Formula & Space group & Case & Theory & Bulk elastic modulus [GPa] \\
\hline
hexagonal ZrPd$_{2}$Sb & No. 194 & constrained to the ZrNi$_{2}$Sb lattice & r²SCAN & 314 \\